Simulation summary

r²SCAN+rVV10 run on YCuNiS4 (P-1, triclinic) (remark: the magnetic order is undecided) finished: net magnetization = 0.0 μB/atom
HSE06+D3 run on ZrC2O5 (P-1, triclinic) finished: net magnetization = 0.0 μB/atom